DFT results

[LAK on r2SCAN geometries] amorphous mixed oxide of indium, gallium and zinc in the atomic proportions 10:1:1, O atom (bonded to 3 In and 1 Zn; 3.47 Å from the defect) at interstitial H (charge -1; as H on metal; nearest metals In at 1.9 Å, In at 2.2 Å, In at 2.6 Å, In at 3.2 Å and In at 3.3 Å) (remark: such values missed their lab check; a learned potential made the glass; usually not the lowest form at this charge): ¹⁷O quadrupole coupling constant (C_Q) = 2.94 MHz
[LAK on r2SCAN geometries] amorphous mixed oxide of indium, gallium and zinc in the atomic proportions 1:1:2, O atom (bonded to 1 In, 1 Ga and 1 Zn; 2.97 Å from the defect) at an O vacancy holding one H (charge +1; as H on metal; the missing O was bonded to 1 In, 1 Ga and 2 Zn; nearest metals Zn at 2.0 Å, Zn at 2.0 Å, In at 2.2 Å, Ga at 2.5 Å and Zn at 3.4 Å) (remark: such values missed their lab check; a learned potential made the glass): ¹⁷O quadrupole coupling constant (C_Q) = 5.48 MHz
[r²SCAN] a-InGaZnO4 obtained at a quenching rate of 270 K ps⁻¹, O atom (bonded to 2 In and 1 Zn at 1.96 to 2.13 Å), quenched structure 6, no defects (remark: such values missed their lab check; a learned potential made the glass): ¹⁷O quadrupole coupling constant (C_Q) = 5.64 MHz, asymmetry parameter of the nuclear quadrupole interaction = 0.87
[HSE06 on r2SCAN geometries] Ga-Zn-O in the amorphous phase (Ga:Zn at. ratio 1:5), O atom (bonded to 1 Ga and 3 Zn at 1.88 to 2.02 Å), quenched structure 1, no defects (remark: such values missed their lab check; a learned potential made the glass): ¹⁷O quadrupole coupling constant (C_Q) = 3.06 MHz
[LAK on r2SCAN geometries] amorphous mixed oxide of indium, gallium and zinc in the atomic proportions 2:1:2, O atom (bonded to 2 In and 1 Zn; to 2 In and 2 Zn without the defect; 3.62 Å from the defect) at an O vacancy holding two H (charge +2; as one H on metal and a hydroxyl; the missing O was bonded to 1 In, 1 Ga and 2 Zn; nearest metals Zn at 1.8 Å, Zn at 2.0 Å, Ga at 2.2 Å, In at 2.9 Å and Zn at 3.3 Å) (remark: such values missed their lab check; a learned potential made the glass): ¹⁷O quadrupole coupling constant (C_Q) = 4.42 MHz
[LAK on r2SCAN geometries] amorphous In-Zn oxide (In:Zn = 1:1), O atom (bonded to 1 In and 2 Zn; 3.50 Å from the defect) at interstitial H (charge -1; as H on metal; nearest metals Zn at 1.7 Å, In at 1.8 Å, In at 3.1 Å, Zn at 3.1 Å and In at 3.3 Å) (remark: such values missed their lab check; a learned potential made the glass; usually not the lowest form at this charge; includes a lasting rearrangement of the glass): ¹⁷O quadrupole coupling constant (C_Q) = 3.89 MHz
[HSE06 on r2SCAN geometries] amorphous form of In2O3, O atom (bonded to 4 In; 3.10 Å from the defect) at an O vacancy holding two H (charge +2; as one H on metal and a hydroxyl; the missing O was bonded to 4 In; nearest metals In at 1.9 Å, In at 2.2 Å, In at 2.3 Å, In at 2.5 Å and In at 3.7 Å) (remark: such values missed their lab check; a learned potential made the glass): ¹⁷O quadrupole coupling constant (C_Q) = -2.34 MHz
[LAK on r2SCAN geometries] In-Zn-O in the amorphous phase (In:Zn at. ratio 1:3), O atom (bonded to 1 In and 3 Zn; 2.63 Å from the defect) at an O vacancy (charge +2; the missing O was bonded to 3 In and 1 Zn; nearest metals In at 2.0 Å, In at 2.2 Å, In at 2.6 Å, Zn at 2.8 Å and Zn at 2.9 Å) (remark: such values missed their lab check; a learned potential made the glass; includes a lasting rearrangement of the glass): ¹⁷O quadrupole coupling constant (C_Q) = 2.48 MHz
[r²SCAN] amorphous mixed oxide of indium, gallium and zinc in the atomic proportions 3:1:2, O atom (bonded to 2 In, 1 Ga and 1 Zn; 2.48 Å from the defect) at interstitial H (charge +1; as a hydroxyl; nearest metals Zn at 2.2 Å, Ga at 2.5 Å, In at 2.6 Å, In at 2.9 Å and In at 2.9 Å) (remark: such values missed their lab check; a learned potential made the glass): ¹⁷O quadrupole coupling constant (C_Q) = 3.06 MHz, asymmetry parameter of the nuclear quadrupole interaction = 0.70
[HSE06 on r2SCAN geometries] amorphous mixed oxide of indium, gallium and zinc in the atomic proportions 2:2:1, O atom (bonded to 2 In and 2 Ga at 1.88 to 2.43 Å), quenched structure 3, no defects (remark: such values missed their lab check; a learned potential made the glass): ¹⁷O quadrupole coupling constant (C_Q) = 1.21 MHz
[r²SCAN] amorphous In-Ga-Zn oxide (In:Ga:Zn = 2:3:1), O atom (bonded to 1 In, 1 Ga and 1 Zn; 2.98 Å from the defect) at an O vacancy holding one H (charge +1; as H on metal; the missing O was bonded to 1 In and 2 Ga; nearest metals Ga at 1.8 Å, In at 2.2 Å, Ga at 2.9 Å, Ga at 3.4 Å and Ga at 3.6 Å) (remark: such values missed their lab check; a learned potential made the glass; includes a lasting rearrangement of the glass): ¹⁷O quadrupole coupling constant (C_Q) = 4.24 MHz, asymmetry parameter of the nuclear quadrupole interaction = 0.46
[r²SCAN] amorphous mixed oxide of indium, gallium and zinc in the atomic proportions 1:3:6, O atom (bonded to 2 Ga and 1 Zn; 3.73 Å from the defect) at an O vacancy (charge +2; the missing O was bonded to 1 Ga and 2 Zn; nearest metals Ga at 1.8 Å, Zn at 2.6 Å, Zn at 3.0 Å, Zn at 3.3 Å and Zn at 3.5 Å) (remark: such values missed their lab check; a learned potential made the glass; includes a lasting rearrangement of the glass): ¹⁷O quadrupole coupling constant (C_Q) = 5.93 MHz, asymmetry parameter of the nuclear quadrupole interaction = 0.54
[LAK on r2SCAN geometries] amorphous In-Ga-Zn oxide (In:Ga:Zn = 2:1:1), O atom (bonded to 2 In, 1 Ga and 1 Zn; 3.55 Å from the defect) at interstitial H (charge -1; as a hydroxyl; nearest metals Zn at 2.5 Å, Ga at 2.8 Å, In at 2.8 Å, In at 3.0 Å and In at 3.0 Å) (remark: such values missed their lab check; a learned potential made the glass; it may ionize in a larger cell; metals trap two of the electrons, and in HSE06 such forms are almost never as stable as charge +1): ¹⁷O quadrupole coupling constant (C_Q) = -3.71 MHz
[r²SCAN] amorphous mixed oxide of indium, gallium and zinc in the atomic proportions 5:1:3, O atom (bonded to 3 In and 1 Zn; 3.42 Å from the defect) at interstitial H (charge -1; as a hydroxyl; nearest metals Zn at 2.4 Å, Zn at 2.4 Å, In at 2.7 Å, In at 2.7 Å and Ga at 2.7 Å) (remark: such values missed their lab check; a learned potential made the glass; it may ionize in a larger cell; metals trap two of the electrons, and in HSE06 such forms are almost never as stable as charge +1; the sign means little, as η is near 1): ¹⁷O quadrupole coupling constant (C_Q) = -1.77 MHz, asymmetry parameter of the nuclear quadrupole interaction = 0.93
[r²SCAN] amorphous In-Ga-Zn oxide (In:Ga:Zn = 4:1:1), O atom (bonded to 3 In at 2.04 to 2.17 Å), defect-free, quenched sample 3 (remark: such values missed their lab check; a learned potential made the glass; the sign means little, as η is near 1): ¹⁷O quadrupole coupling constant (C_Q) = -4.14 MHz, asymmetry parameter of the nuclear quadrupole interaction = 0.97
[r²SCAN] amorphous mixed oxide of indium, gallium and zinc in the atomic proportions 1:4:1, O atom (bonded to 3 Ga; 2.30 Å from the defect) at an O vacancy holding one H (charge -1; as H on metal; the missing O was bonded to 1 In and 2 Ga; nearest metals Ga at 1.5 Å, In at 1.6 Å, Ga at 2.3 Å, Ga at 3.3 Å and Zn at 3.6 Å) (remark: such values missed their lab check; a learned potential made the glass; metals trap two of the electrons, and in HSE06 such forms are almost never as stable as charge +1): ¹⁷O quadrupole coupling constant (C_Q) = 7.17 MHz, asymmetry parameter of the nuclear quadrupole interaction = 0.15